Computed values

GaSc3N4 [No. 123], constrained to the Sc3InN4 lattice
functional: DFT (PBE)
calculated Eg (direct): 0.374 eV

Ag2LaPS4 [C2/m]
functional: PET-OMAD-S (machine-learned potential)
remark: without LO-TO splitting
highest phonon wavenumber at q = 0 (without LO–TO splitting): 283 1/cm

NaSH [No. 160]
functional: DFT-LDA
cell volume per atom: 15.5 Å3/atom

AlGaIn2O6 [No. 146]
functional: GW (G₀W₀@PBE)
calculated Eg (direct): 3.430 eV

Cu2NbYSi4 [No. 99]
functional: PET-MAD-S 1.6 (machine-learned potential)
cell volume per atom: 15.8 Å3/atom

Cs6MnGe2O8 [P-1]
functional: DFT (r2SCAN)
magnetic moment per atom: 0.29 μB/atom

Pd3Co5 [No. 187], uniaxial [0001] strain of -0.5%
functional: DFT (PBE)
cell volume per atom: 12.7 Å3/atom

Cd3HgO4 [Pm-3m]
functional: DFT (PBE)
mean density of states in a window of roughly ±0.4 eV centred on EF: 0.093 states/eV per atom

HfTe2, 2D slab
functional: DFT (PBE)
electron work function: 4.38 eV

Sn2Nb3Ta3 [No. 25]
functional: DFT (PBEsol)
maximum first-shell Nb–neighbour separation r_max: 3.266 Å

TaTiSr2O6 [No. 123], uniaxial [100] strain of +3%, laterally clamped
functional: MACE-MPA-0 (machine-learned potential)
total energy per atom referenced to zero strain: 10.80 meV/atom
tension-positive uniaxial stress: 8.452 GPa

Co9WTa2 [No. 160], uniaxial [0001] strain of +1.5%, laterally clamped
functional: DFT (PBEsol)
average nearest-neighbor distance: 2.461 Å
minimum first-shell distance around Ta: 2.535 Å
maximum first-shell Ta–neighbour separation r_max: 2.610 Å

Pb2SSe [Amm2]
functional: DFT (PBE)
remark: doubtful: it includes the strain energy of another functional's geometry
E_f: -0.51 eV atom⁻¹

Cd2CaBaSi2 [No. 25]
functional: DFT (PBEsol)
E_f: -0.31 eV atom⁻¹

CsCl-type AlFe
functional: DFT (PBEsol)
density: 5.912 g cm⁻³
average nearest-neighbor distance: 2.472 Å
a-axis length: 2.855 Å
average nearest-neighbor distance at the 8-coordinate Fe site: 2.472 Å
experiment: density = 5.56 g/cm³, a = 2.91 Å (B2)

Sn2ZrS6 [No. 12]
functional: HSE06@PBE
calculated VBM–CBM gap: 1.59 eV

ScZnInC2 [P-4m2]
functional: DFT (PBE)
E_f: 0.50 eV atom⁻¹

Ta2WMoP4 [Pmm2], +1% uniaxial strain along [100]
functional: DFT (PBEsol)
mean density of states in a window of roughly ±0.2 eV centred on EF: 0.432 states/eV per atom
total energy per atom referenced to zero strain: 1.086 meV/atom
tension-positive uniaxial stress: 2.351 GPa

Ti2Zr3Hf3O16 [No. 5]
functional: DFT (PBE)
cell volume per atom: 11.2 Å3/atom

MgS2 [No. 166], starting from the R-3m structure
functional: GW (G₀W₀@PBE)
calculated Eg (direct): 2.431 eV

Al8CuRuMo2 [No. 25], under biaxial strain of -1% in the (001) plane
functional: DFT (r2SCAN)
a-axis length: 2.754 Å
b lattice parameter: 4.332 Å
length of lattice vector c: 17.53 Å
density: 4.546 g cm⁻³
average nearest-neighbor distance: 2.553 Å
minimum first-shell distance around Ru: 2.491 Å

cubic perovskite CsGeI3
functional: AM05
reciprocal of the direction-averaged inverse hole effective mass: 0.040 m0
Voigt–Reuss–Hill shear modulus: 11.70 GPa
modulus of elasticity (Hill average): 29.07 GPa
C11: 41.53 GPa
C12: 7.41 GPa

SnSi2Ge3 [No. 119], shear strain of +1.2% between the [100] and [001] directions
functional: MACE-MPA-0 (machine-learned potential)
total energy per atom referenced to zero strain: 0.362 meV/atom
stress in shear: 0.405 GPa

NiPd2IrGe2 [No. 115]
functional: DFT (PBE)
cell volume per atom: 14.9 Å3/atom